DFT results

crystal & space group & method & result \\
\hline
Sr$_2$PdPuO$_6$ & #148 & r²SCAN & computed energy gap 0.5 eV \\
PtIn$_6$Ga$_2$O$_8$ & #225 & r²SCAN & modulus of rigidity (G) 59.4 GPa; Young modulus 157 GPa; Poisson ratio 0.32; density 7.58 g/cc; bulk modulus of elasticity 144 GPa; universal anisotropy factor A$_U$ 0.56 \\